Calculated properties

H-Si(111) surface with each top Si atom singly terminated, etch step (*Si)Si(OH)3 + HF(g) → *SiH + SiF(OH)3(g) (HF breaking the last Si-Si back bond), cell area 1.15 nm²; HSE06-D3(BJ)//r2SCAN+rVV10 (remark: its k-points omit Γ, so the gap may be too wide); theoretical gap of the thin slab with its surface states (before the step) 1.85 eV; highest occupied level of the slab (before the step, relative to vacuum) -5.28 eV; lowest unoccupied level of the slab (before the step, relative to vacuum) -3.43 eV; theoretical gap of the thin slab with its surface states (at the transition state) 1.86 eV; theoretical gap of the thin slab with its surface states (after the step, with any gaseous product gone) 1.85 eV; highest occupied level of the slab (after the step, with any gaseous product gone, relative to vacuum) -5.27 eV